Computed values

clean m-HfO₂(1̄11), O atom (in C9H21O3Ti; bonded to C and Ti) of the adsorbed product of the step Ti(OiPr)4 → Ti(OiPr)3* + OiPr*, at a coverage of 0.76/nm² | r2SCAN on r2SCAN+rVV10 geometries (remark: the product may have lower forms) | Bader charge on O in the ground state: -1.12 e | net Bader charge of the core-ionized oxygen atom, core-hole charge included: -0.69 e | adsorbate Bader electron gain in the core-hole state (overstates charge transfer): 0.27